DFT results

Calculations on Nb$_3$VO$_4$ (No. 223) with DFT (r2SCAN) yield an atomic volume of 12 Å3/atom.

Calculations on LiAlGeSe4 (I-4) with r²SCAN+rVV10 yield an atomic volume of 25 Å3/atom.

Calculations on Mn$_2$Fe$_6$GeAs$_7$ (No. 6) with DFT (r2SCAN) yield a magnetization M of 0.2 μ_B/atom.

Calculations on ScSbO$_4$ (No. 109) with hybrid DFT (HSE06) yield a calculated E$_{gap}$ of 3.0 eV.

Calculations on NaNi$_2$Ge$_2$ (No. 139) with DFT (r2SCAN) yield an atomic volume of 16 Å3/atom.

Calculations on HfW2O6 (Pnma) with DFT (r2SCAN) yield a formation energy per atom of -2.5 eV atom⁻¹.

With r²SCAN+U, we obtain for Y$_4$CuV$_3$O$_{16}$ (No. 21) an atomic volume of 13 Å3/atom.

With derived from HSE06, and from the study of self-trapping (r²SCAN, with the carrier's self-interaction removed), we obtain for RbNbB$_2$O$_6$ (No. 33) a calculated bandgap minus the depth of the self-trapped hole (STH) level of 2.37 eV.

With DFT (r2SCAN), we obtain for Pt$_5$Cu$_3$Zn (No. 164) a G of 76.5 GPa and a Young modulus of 206 GPa.

Calculations on a neutral Ag vacancy (VAg) in Na$_2$AgMoCl$_6$ (No. 163) with r²SCAN+rVV10 yield a ΔM$_{tot}$ per vacancy of 0.37 Bohr magnetons.

Calculations on Ta$_8$N$_{13}$ (No. 25) with DFT (r2SCAN) yield an atomic volume of 13 Å3/atom.

With r²SCAN+rVV10, we obtain for K$_2$SnCl$_4$ (No. 9) a magnetization M of 0.0 μ_B/atom.